## rutile titania, Ru dopant on a Ti site (Ru_Ti), charge +2, spin 1, about C2 symmetry, nucleus: O with 1 Ru at 1.93 Å and 2 Ti at 1.98 to 2.03 Å, 1.93 Å from the atom with the most spin, mean of 2 alike
r2SCAN on HSE06 geometries results
remark: in a test radical the isotropic part was over 25% off the all-electron value
isotropic part of the ¹⁷O hyperfine tensor: -9.40 MHz
electron–nuclear dipolar coupling constant T for ¹⁷O (A∥ = A_iso + 2T): -6.68 MHz

## hydroxylated wurtzite ZnO(0001), with 5.6 bridging OH per nm², O atom (in C3H9O3Sn; bonded to C and Sn, and to Zn of the surface) of the adsorbed product of the step O-H* + Sn(OMe)4 → O-Sn(OMe)3* + MeOH, coverage 0.92 per nm²
r2SCAN ΔSCF on r2SCAN+rVV10 geometries results
remark: its lab check passed, but had no case like this; the slab has an unscreened polarization field; the product may have lower forms
screening component of the substrate-referenced oxygen 1s binding-energy shift: 0.92 eV